| Compound | Symmetry | Case | Theory | Remark | Result |
|---|---|---|---|---|---|
| Ta4Ru2C3N3 | P-62m | +3% biaxial strain in the (10-10) plane | PBEsol | doubtful | density of states within about 0.4 eV of the Fermi energy 0.554 states/eV per atom |
| RhCo3Ni4Al8 | P4/mmm | - | r²SCAN | - | density of states within about 0.4 eV of the Fermi energy 0.498 states/eV per atom |
| orthorhombic InAu$_{3}$O$_{2}$ | Pmma | - | r²SCAN | - | density of states within about 0.4 eV of the Fermi energy 0.161 states/eV per atom |
| Ta3WC4 | C2/c | +1.6% uniaxial strain along [100] | LDA | - | density of states within about 0.4 eV of the Fermi energy 0.331 states/eV per atom; strain-induced change in total energy 4.329 meV atom⁻¹; uniaxial normal stress (compression negative) 8.062 GPa |
| monoclinic Re$_{2}$WMoTe$_{8}$ | Pm | pressurized to 6 GPa | PBE+D3(BJ) | - | density of states within about 0.4 eV of the Fermi energy 0.406 states/eV per atom |
| hexagonal Cu$_{2}$PBr | P$\bar{6}$m2 | - | LDA | - | density of states within about 0.4 eV of the Fermi energy 0.365 states/eV per atom |
| orthorhombic Cr$_{3}$Hf$_{2}$ZrN$_{6}$ | Amm2 | pressurized to 8 GPa | PBEsol | - | density of states within about 0.4 eV of the Fermi energy 0.338 states/eV per atom; spin polarization near the Fermi level 3.48 %; largest atomic spin magnetic moment 2.477 μ_B |
| trigonal In$_{4}$GeTe$_{7}$ | P$\bar{3}$m1 | - | r2SCAN+rVV10 | - | density of states within about 0.4 eV of the Fermi energy 0.323 states/eV per atom |